DFT results

## Ta$_3$W$_3$C$_5$ (space group #8)
r2SCAN meta-GGA results
density of states within about 0.4 eV of the Fermi level: 0.354 states/eV per atom

## β-Ga$_2$O$_3$ (space group #12)
HSE06@PBE results
calculated band gap: 4.04 eV
expt.: band gap = 4.8 eV (approximate)